According to optB88-vdW, orthorhombic MoReS3Se [Pmm2] (uniaxial strain ε = +0.8% along [010]) has an electronic density of states near the Fermi level (within about 0.4 eV) of 0.441 states/eV per atom.